When a vacancy of Si next to interstitial H in zinc-blende SiGe (F-43m) (an ordered alloy, charge 0, spin 1/2, about Cs symmetry, nucleus: Ge with 4 Si at 2.40 to 2.41 Å, 3.96 Å from the atom with the most spin, mean of 2 alike) is calculated with DD-PBE0 on HSE06 geometries, the N↑ − N↓ in the atom's Voronoi cell is 0.036 electrons.